Formula  Space group  Case  Method  Remark  Result
bixbyite In2O3  Ia-3, #206  substitutional Si on the In site complexed with an In-site vacancy, in its lowest form at each charge  HSE06  not checked against measurements  charge-state -2 relaxation volume, Fermi level pinned to the valence band edge 1.8 Å3; ΔV_rel (q = -2, E_F = E_C) -10.1 Å3; min. slope of formation energy vs. (001) biaxial tensile strain across orientational variants of the defect, q = -2, E_F = VBM -113 meV/%; maximum dE_f/dε over defect orientations for biaxial tensile strain in the (001) plane, q = -2, E_F at the VBM 39 meV/%; lowest slope of formation energy vs. tensile strain among defect orientations, uniaxial stress along [110], charge -2, Fermi level at the valence band maximum -136 meV/%; max ∂E_form/∂ε for [110] uniaxial stress, tension positive, maximum taken over orientations, charge state q = -2, ε_F = VBM 89 meV/%
gas-phase dissociative ionization e⁻ + HtBu-amd → tBu-amd + H⁺ + 2 e⁻  -  parent molecule: N,N'-di-tert-butylacetamidine  r2SCAN-D4//ωB97X-D3(BJ)  -  reaction threshold energy from thermochemistry at 0 K 17.57 eV